Calculated properties

Calculations on Cd$_4$ZnSeTe$_4$ in R3m with PBEsol (remark: without LO-TO splitting) yield a highest-frequency Γ mode without LO–TO splitting of 191 cm⁻¹. Calculations on Ta$_6$W$_5$Ru in Immm with PBEsol (remark: without LO-TO splitting) yield a highest-frequency Γ mode without LO–TO splitting of 208 cm⁻¹. Calculations on RuCoCu$_2$Al$_6$ in P3m1 with PBEsol (remark: without LO-TO splitting) yield a highest-frequency Γ mode without LO–TO splitting of 392 cm⁻¹. With PET-MAD-S 1.6 (machine-learned potential), we obtain for Zr$_2$BTe in P6$_3$/mmc (remark: without LO-TO splitting) a highest-frequency Γ mode without LO–TO splitting of 520 cm⁻¹. Calculations on Mg$_4$IrPtSi$_2$ in P-6m2 with PBEsol (remark: without LO-TO splitting) yield a highest-frequency Γ mode without LO–TO splitting of 362 cm⁻¹. With MEAM (force field), we obtain for Pd$_4$Ni$_5$ in I4/mmm (remark: without LO-TO splitting) a highest-frequency Γ mode without LO–TO splitting of 238 cm⁻¹. Calculations on RuNiSi in Pnma with PBEsol (remark: without LO-TO splitting) yield a highest-frequency Γ mode without LO–TO splitting of 405 cm⁻¹. With PBEsol, we obtain for CsGeSbBr$_6$ in P312 (remark: without LO-TO splitting) a highest-frequency Γ mode without LO–TO splitting of 192 cm⁻¹. With LDA, we obtain for BaAu$_2$BiSb in P4/nmm (remark: without LO-TO splitting) a highest-frequency Γ mode without LO–TO splitting of 183 cm⁻¹. With PET-OMat-S (machine-learned potential), we obtain for YNbN$_2$ in P6$_3$/mmc (remark: without LO-TO splitting) a highest-frequency Γ mode without LO–TO splitting of 616 cm⁻¹. With LDA, we obtain for Ga3PAsSb in Cmc21 (remark: without LO-TO splitting) a highest-frequency Γ mode without LO–TO splitting of 361 cm⁻¹. With PBEsol, we obtain for antimony thiophosphate (SbPS$_4$) in C222$_1$ (remark: without LO-TO splitting) a highest-frequency Γ mode without LO–TO splitting of 601 cm⁻¹.